DFT results

Within HSE06, with the vacuum from r2SCAN+rVV10, the (010) surface of SbO(AsO4) (P212121) is found to have an electron affinity by HSE06 at the most stable face of 6.67 eV.
The (0001) surface plane of trigonal LiAsTeO6 (P-31c, No. 163) was studied in HSE06, with the vacuum from r2SCAN+rVV10, where its electron affinity by HSE06 at the most stable face equals 4.04 eV.
Within HSE06, with the vacuum from r2SCAN+rVV10, the (001) surface plane of monoclinic NiV2MoO9 (C2/m, No. 12) is found to have an electron affinity by HSE06 at the most stable face of 6.39 eV.
Within HSE06, with the vacuum from r2SCAN+rVV10, the (011) surface plane of α-LiUO2(AsO4) is found to have an electron affinity by HSE06 at the most stable face of 4.59 eV.
Within HSE06, with the vacuum from r2SCAN+rVV10, the (11-20) surface plane of rhombohedral Ge5O(AsO4)6 (R-3, No. 148) is found to have an electron affinity by HSE06 at the most stable face of 6.51 eV.
Within HSE06, with the vacuum from r2SCAN+rVV10, the (0001) surface plane of trigonal GaSn4I6Br3Cl4 (P-3, No. 147) is found to have an electron affinity by HSE06 at the most stable face of 5.63 eV.